Simulation summary

Crystal & Space group & System & Functional & Remark & Result & lab value \\
\hline
Mn₅Ga₂Ge & #119 & - & HSE12s & not the ground state & net magnetization 0.00 μB per atom & - \\
PrSCl & P4/nmm & - & DFT (PBEsol) & - & maximum local spin moment 1.923 μ_B & - \\
AgCdSbS4 & C2 & C2 order & DFT (r2SCAN) & - & theoretical band gap 0.70 eV & - \\
NbZn₂Ge & #123 & - & MS-B86bl & - & near-Fermi-level density of states (DOS, window half-width ≈ 0.2 eV) 0.532 states/eV per atom; Fermi velocity averaged over the Fermi surface 5.654 10⁵ m/s & - \\
WSi₂ & #62 & +1.6% biaxial strain in the (001) plane & hybrid DFT (HSE06) & - & theoretical band gap 0.00 eV & WSi2 (hexagonal, P6222): band gap 0.4 eV (film, from temperature dependence of resistivity, resistivity versus temperature) \\
MgZn₅S₄Te₂ & #146 & - & vdW-DF-cx & - & mean atomic volume 22.8 Å3/atom & - \\
CsNaMnH₆ & #216 & - & WC & - & electron effective mass m* 2.72 m₀ & - \\
YInMn₂O₇ & #74 & - & PBEsol+DMFT & - & largest lasting magnetic moment of any d shell in the paramagnetic regime 2.979 μ_B; maximum equal-time d-shell moment 3.179 μ_B & - \\